Compound, Case, Functional, Remark, Result
Co substitutional at the Te site of freestanding single-layer 2H-MoTe2, -, HSE06, "such sites, shapes and spins missed their lab check", "net spin magnetic moment (q = +1) 2 Bohr magnetons; dNN(Co–Mo), q = +1 2.63 Å; QB(Co) at q = +1 0.16 e; dNN(Co–Mo), q = 0 2.55 Å; QB(Co) at q = 0 0.17 e; net spin magnetic moment (q = -1) 4 Bohr magnetons"
regular Si-Si bond with added H and OH near the interface of nitrided SiO2 on Si(001), "1.2 Å deep in Si, measured from interface 1", HSE06, one site in one model, total spin magnetization in charge state 0 0.00 Bohr magnetons